First-principles data

| Formula | Case | Functional | Remark | Work function Φ of the adsorbate/substrate system [eV] |
|---|---|---|---|---|
| clean Cu(100) | reacted Mo(CO)6 (split into C5MoO5 (on Cu) and CO (on Cu)), adsorbed at a surface density of 0.99 × 10¹⁴ per cm² | r²SCAN on r²SCAN+rVV10 geometries | other products may be lower | 5.18 |
| bare, unpassivated (001) surface of the C54 polymorph of TiSi2 | reacted SiMe2Cl2 (split into C2H6ClSi (on Si and Ti) and Cl (on Ti)), adsorbed at a surface density of 0.64 × 10¹⁴ per cm² | r²SCAN on r²SCAN+rVV10 geometries | the thin slab distorts; the surface is metastable, as it has a lower form; other products may be lower | 3.84 |
| clean NiSi(010) (Pnma setting, b the shortest axis) | intact adsorbed PCl3, adsorbed at a surface density of 0.89 × 10¹⁴ per cm² | r²SCAN on r²SCAN+rVV10 geometries | the thin slab distorts; the surface is metastable, as it has a lower form; at best metastable, as a reacted form is lower | 5.07 |